{"formula": "Mg₄ScZn₅", "sg": "No. 123", "case": "Zn(Sc)⁰ defect, 40-atom cell, from the pure elements", "xc": "DFT-PBEsol", "ΔEf [eV]": 0.91}
{"formula": "Y2PTe", "sg": "R3m", "case": "S substituting for P, 25% S", "xc": "DFT-HSE06", "N(E) within ~0.4 eV of EF [states/eV per atom]": 0.361}
{"formula": "MoNiAs", "sg": "No. 189", "case": "(101̄0) face, 10.3 Å film", "xc": "DFT-r2SCAN", "WF [eV]": 4.21}
{"formula": "Au₃InSb₂", "sg": "No. 139", "case": "(001) face, 8.6 Å film", "xc": "PET-MAD-S 1.6 (machine-learned potential)", "specific surface energy [J/m²]": 0.21}
{"formula": "IrPdNi₄Ge₄Si₂", "sg": "No. 107", "xc": "DFT-r2SCAN", "N(E) within ~0.4 eV of EF [states/eV per atom]": 0.452, "G_VRH [GPa]": 53.56, "E_VRH [GPa]": 144.3, "ΔE_mix vs. P4mm PdNi₂Ge₂Si and P4mm IrNi₂Ge₂Si [meV atom⁻¹]": -3.893, "Voigt-Reuss-Hill Poisson ratio ν_VRH": 0.347, "isotropic aggregate VP [km/s]": 5.088}
{"formula": "HfCoNiSi3", "sg": "R3m", "case": "Au substituting for Ni, 1 in 4", "xc": "AM05", "N(E) within ~0.4 eV of EF [states/eV per atom]": 0.432}
{"formula": "CsPbTlBr₆", "sg": "No. 149", "case": "(112̄0) face, 7.5 Å film", "xc": "HSEsol+SOC", "ionization energy [eV]": 7.30}
{"formula": "wolframite-type InVO₄", "sg": "No. 13", "case": "Cu(In) defect, 1 in 4", "xc": "r2SCAN+rVV10", "total spin magnetic moment of the cell [Bohr magnetons]": 2, "largest local magnetic moment (spin contribution) [Bohr magnetons]": 0.954}
{"formula": "ScAsSe", "sg": "No. 62", "case": "(001) face, 13.6 Å film", "xc": "DFT-r2SCAN", "computed bandgap [eV]": 0.43}
{"formula": "La₂AuZnSi₂", "sg": "No. 187", "case": "V(Au)⁰ defect, 24-atom cell", "xc": "r2SCAN+SOC", "N(E) within ~0.4 eV of EF [states/eV per atom]": 0.617}
{"formula": "Pt₂Pd₄In", "sg": "No. 12", "case": "(100) face, 8.6 Å film", "xc": "WC", "N(E) within ~0.2 eV of EF [states/eV per atom]": 1.251}
{"formula": "Zr₂Ni₃", "sg": "No. 64", "experiment": "Zr2Ni3 (amorphous): density 7.81 g/cm³", "xc": "DFT-r2SCAN", "lattice parameter along the a axis [Å]": 4.943, "lattice constant b [Å]": 8.545, "unit-cell parameter c [Å]": 7.188, "crystal density [g/cm^3]": 7.843, "mean NN distance [Å]": 2.457, "mean bond length at the Zr site for 15-fold coordination [Å]": 2.975}